Crystal  Symmetry  System  Functional  Remark  Result
monoclinic Co2Ag3Al3 intermetallic  Cm, monoclinic  (010) facet, film thickness 4.3 Å  PBEsol+DMFT  -  calculated energy band gap 0.00 eV
cubic calcium lanthanum oxide (CaLa2O4)  Fd-3m, cubic  P_{O}, sublattice concentration 1/16  GGA-PBEsol  -  net spin magnetisation per cell 1 μB; maximum site-projected spin moment 0.566 μB
monoclinic yttrium manganese germanide (Y3Mn2Ge7)  P2/m, monoclinic  Vac_{Ge}× (site 3 of 4), 24 atoms per supercell  AM05  -  density of states within about 0.4 eV of the Fermi energy 0.650 states/eV per atom; spin polarisation of the electronic states near the Fermi level -6.67 %; net spin magnetisation per cell 2.033 μB; maximum site-projected spin moment 1.489 μB
Pt3In  P63/mmc  (0001) surface, 11.5 Å film  LDA  -  vacuum work function 5.46 eV
CaPS3  P21/c  Sb substituting for S (site 2 of 3), 1 in 24  HSE12s  -  calculated maximum gap around the Fermi energy 1.899 eV; calculated energy separation between the highest filled and lowest empty states 1.021 eV; net spin magnetisation per cell 1 μB
orthorhombic BaIrIn2 intermetallic  Cmcm, orthorhombic  (001) facet, film thickness 8.1 Å  HSE06  -  density of states within about 0.2 eV of the Fermi energy 0.545 states/eV per atom
tetragonal BiIn2P  I-42d, tetragonal  (110) facet, film thickness 6.7 Å  GW (G0W0@r2SCAN)  -  calculated energy band gap 0.99 eV
orthorhombic cesium lead bromide (CsPbBr3)  Cmcm, orthorhombic  -  r²SCAN  doubtful: the result may have an error that comes from the set-up or the analysis  electron band mass 0.58 m_e
trigonal Pt7Pd2 intermetallic  P-31m, trigonal  -  MS-PBEl  doubtful: it includes the strain energy of another functional's geometry  formation energy -0.01 eV per atom
FI2La  -  Ba_{La} in a sheet, sublattice concentration 1/9  GGA-PBEsol  -  energy of substitution 1.97 eV
PtNi6AgAl8  Cmmm  neutral Ni vacancy (site 3 of 3), 32-atom cell, from the pure elements  r²SCAN  -  E_form 1.19 eV
Ga2AlPAs2  Imm2  (010) surface, 7.9 Å film  HSE06@PBE  -  calculated energy band gap 1.78 eV
triclinic RhCoNi2Ag2 intermetallic  P1, triclinic  -  GGA-PBEsol  doubtful: the reference from which the result counts may be unsound  formation energy referenced to the Cm phases of RhCo3Ag2 and RhNi3Ag2 9.294 meV per atom
β-WB  Cmcm  -  SOGGA  -  density of states within about 0.4 eV of the Fermi energy 0.375 states/eV per atom
rhombohedral lanthanum yttrium selenide (LaY4Se5)  R-3m, rhombohedral  (11-20) facet, film thickness 6.1 Å  GGA-PBEsol  -  density of states within about 0.2 eV of the Fermi energy 0.630 states/eV per atom
tetragonal Ti3Ru2 intermetallic  P4/mmm, tetragonal  Ru_{Ti}× (site 2 of 4), 40 atoms per supercell  r²SCAN  -  average outward relaxation of the first-neighbor shell around the defect -0.040 Å; largest displacement of a host atom 0.080 Å
tetragonal Cl5Cs2NbSe  I4mm, tetragonal  -  GGA-PBEsol  -  C13 8.03 GPa; C33 15.67 GPa; C44 6.52 GPa; νH 0.281; polycrystalline longitudinal sound velocity 2.271 km/s; transverse sound velocity vt of the polycrystalline aggregate 1.254 km/s
InCu3O2  Cmce  -  GAM  doubtful: it includes the strain energy of another functional's geometry  formation energy -0.26 eV per atom
cubic BaINaO6Sr  F-43m, cubic  -  MACE-MPA-0 (machine-learned potential)  -  atomic volume 14.5 Å³/atom
monoclinic ISbTe  C2/m, monoclinic  Te_{Sb}×, 36 atoms per supercell  rVV10  doubtful  net spin magnetisation per cell 0.243 μB; maximum site-projected spin moment 0.062 μB
orthorhombic VRuFePt intermetallic  Pmmm, orthorhombic  -  r²SCAN  doubtful  unit cell dimension a 3.597 Å; b-axis lattice constant 3.821 Å; c lattice constant 3.977 Å
monoclinic FeNi4Al intermetallic  C2/m, monoclinic  (100) facet, film thickness 3.8 Å  GGA-PBEsol  -  density of states within about 0.2 eV of the Fermi energy 1.006 states/eV per atom; spin polarisation of the electronic states near the Fermi level -58.03 %; maximum site-projected spin moment 2.687 μB
tetragonal copper manganese oxide (Cu6MnO8)  I4/mmm, tetragonal  Li_{Cu}, sublattice concentration 1/12  r²SCAN  -  density of states within about 0.4 eV of the Fermi energy 0.229 states/eV per atom; spin polarisation of the electronic states near the Fermi level -11.13 %; net spin magnetisation per cell 2.14 μB
trigonal magnesium zinc oxide (Mg5ZnO6)  P-3m1, trigonal  Vac_{O}× (site 3 of 3), 48-site supercell, all Δμ = 0 relative to the elemental phases  GGA-PBEsol  -  E_form 5.31 eV